DFT results

crystal & symmetry & system & functional & result \\
\hline
La₄GeSi₃ & Pmm2, no. 25 & - & DFT-r2SCAN & first-shell La bond distance (max.) 3.335 Å \\
La₈Sb₃As₂S₃ & C2/m, no. 12 & uniaxially strained by -1% along [001] & DFT-r2SCAN & first-shell La bond distance (max.) 3.187 Å; mean transverse normal strain 0.292 % \\
LaAg₅Se₄ & C2/m, no. 12 & (100) biaxial strain, ε = -0.8% & DFT-r2SCAN & first-shell La bond distance (max.) 3.071 Å; relative change in the (100) interplanar spacing 0.856 % \\
BaLa2O4 & Cmcm & +0.75% uniaxial strain along [100] & DFT-r2SCAN & first-shell La bond distance (max.) 2.570 Å; mean transverse normal strain -0.184 % \\
La₇YO₁₂ & Pm, no. 6 & (001) biaxial strain, ε = -0.8% & DFT-HSE06 & first-shell La bond distance (max.) 2.899 Å; relative change in the (001) interplanar spacing 0.635 % \\
La₂FeRhGe₄ & Amm2, no. 38 & (010) biaxial strain, ε = -0.75% & DFT-r2SCAN & first-shell La bond distance (max.) 3.706 Å; relative change in the (010) interplanar spacing 0.599 % \\
La₃Pd₄Cu₄ & Immm, no. 71 & uniaxially strained by +0.5% along [100] & DFT-r2SCAN & first-shell La bond distance (max.) 3.192 Å; mean transverse normal strain -0.200 % \\
Ba₂LaTaO₆ & P2₁/c, no. 14 & (010) biaxial strain, ε = +1.2% & DFT-HSE06 & first-shell La bond distance (max.) 2.424 Å; relative change in the (010) interplanar spacing -1.095 % \\
lanthanum ferrite & Imma, no. 74 & - & DFT-r2SCAN & first-shell La bond distance (max.) 3.237 Å \\
La3FeAl2O9 & Cmmm & +1.6% uniaxial strain along [010] & DFT-r2SCAN & first-shell La bond distance (max.) 2.809 Å; mean transverse normal strain -0.362 % \\